formula, space group, theory, bulk modulus B_0 [GPa]
rhombohedral ZrSiGeC, R3m, PET-OMAD-S (machine-learned potential), 110